A neutral Al interstitial in tetragonal ordered In0.875Al0.125N [P-42m, no. 111] (periodic cell with 32 atoms) was studied in PBEsol+D3(BJ), where its calculated E_gap (HOMO-LUMO) equals 0.000 eV.

Within vdW-DF-C09, a neutral Se antisite on the S site in rhombohedral TlAlSSe [R3m, no. 160] (periodic cell with 28 atoms) is found to have a calculated E_gap (HOMO-LUMO) of 0.000 eV.

N substituting for O in tetragonal LaVO4 [I41/amd] (12.5% N) was studied in HSE06, where its calculated E_gap (HOMO-LUMO) equals 2.026 eV, its cell spin magnetic moment equals 1 Bohr magnetons and its highest spin moment of any atom equals 0.576 Bohr magnetons.

Within HSE06@PBE, a N substitutional on O (site 4 of 8) in monoclinic ordered Ta1.5Nb0.5O5 [Cm, no. 8] (dopant: N, 5%) is found to have a calculated E_gap (HOMO-LUMO) of 2.175 eV, a cell spin magnetic moment of 1 Bohr magnetons and a highest spin moment of any atom of 0.246 Bohr magnetons.

Within HSEsol, a neutral O vacancy (next to 1 Cu and 1 Li) in LiLa4CuO8 [Cmmm] (28-atom cell) is found to have a calculated E_gap (HOMO-LUMO) of 1.053 eV.

Within HSE03, rhombohedral C [R-3m, no. 166] is found to have a calculated E_gap (HOMO-LUMO) of 0.000 eV.

A Zn substitutional on Al in trigonal In2GaAlP4 [P3m1, no. 156] (1/4 substitution) was studied in PBEsol, where its calculated E_gap (HOMO-LUMO) equals 0.000 eV.

Within PBE+D3(BJ), a Bi substitutional on Te in trigonal ordered MoS1.5Te0.5 [P3m1, no. 156] (1/4 substitution) is found to have a calculated E_gap (HOMO-LUMO) of 0.000 eV.

Bi substituting for Sn in Pb2SnSe3 [P-1] (1 in 4) was studied in r2SCAN+rVV10, where its calculated E_gap (HOMO-LUMO) equals 0.000 eV.

A neutral vacant Mo site in hexagonal WMoS2Te2 [P-6m2, no. 187] (periodic cell with 24 atoms) was studied in r2SCAN+rVV10, where its calculated E_gap (HOMO-LUMO) equals 0.000 eV.

A neutral vacant Si site (next to 3 Ge and 1 Si) in triclinic Ge5Si2 [P-1, no. 2] (periodic cell with 28 atoms) was studied in LDA, where its calculated E_gap (HOMO-LUMO) equals 0.000 eV.

Within HSE06, orthorhombic ordered SnS1.5Te0.5 [Ima2, no. 46] is found to have a calculated E_gap (HOMO-LUMO) of 0.052 eV.

A neutral H interstitial in HgTe [F-43m] (32-atom cell) was studied in WC, where its calculated E_gap (HOMO-LUMO) equals 0.000 eV.

Within PBEsol, a neutral vacant As site (next to 1 Ga and 3 In) in trigonal InGaAsSb [P3m1, no. 156] (periodic cell with 32 atoms) is found to have a calculated E_gap (HOMO-LUMO) of 0.000 eV.

A S substitutional on Sb (site 1 of 2) in orthorhombic In3AsSb2 [Imm2, no. 44] (-0.75% biaxial strain in the (100) plane (cubic {110}), 10% S substitution) was studied in PBEsol, where its calculated E_gap (HOMO-LUMO) equals 0.000 eV.

Within PBE, an In substitutional on Mn in thortveitite-type Mn2V2O7 (1/6 substitution) is found to have a calculated E_gap (HOMO-LUMO) of 0.000 eV.

Within HSE06, a Bi substitutional on Mo in trigonal ordered W0.5Mo0.5Te2 [P-3m1, no. 164] (dopant: Bi, 25%) is found to have a calculated E_gap (HOMO-LUMO) of 0.000 eV.

Within rVV10, a neutral Se vacancy (site 1 of 4) in GeSb2Se4 [R3m] (28-atom cell) is found to have a calculated E_gap (HOMO-LUMO) of 0.000 eV.

A Li substitutional on Na (site 3 of 3) in monoclinic Na3BiO4 [P2/c, no. 13] (1/12 substitution) was studied in PBE0@PBE, where its calculated E_gap (HOMO-LUMO) equals 3.343 eV.

Within rev-vdW-DF2, a Ge substitutional on Si in orthorhombic HfPdSi [Pnma, no. 62] (1/8 substitution) is found to have a calculated E_gap (HOMO-LUMO) of 0.000 eV.

Within PBE, trigonal In2GaP2Sb [P3m1, no. 156] is found to have a calculated E_gap (HOMO-LUMO) of 0.000 eV.

Within PBE+D3(BJ), a Ge substitutional on In (site 1 of 4) in trigonal ordered InSe0.75S0.25 [P3m1, no. 156] (1/16 substitution) (remark: doubtful: the moment doesn't fit the electron count, so bands are partly filled on this k-mesh) is found to have a calculated E_gap (HOMO-LUMO) of 0.000 eV.

A Br substitutional on Te in rhombohedral Bi2TeI [R-3m, no. 166] (dopant: Br, 12.5%) was studied in PBE+D4 (remark: doubtful: the moment doesn't fit the electron count, so bands are partly filled on this k-mesh), where its calculated E_gap (HOMO-LUMO) equals 0.000 eV.

Within vdW-DF-C09, trigonal ordered Hg0.5Zn0.5Se [P3m1, no. 156] is found to have a calculated E_gap (HOMO-LUMO) of 0.000 eV.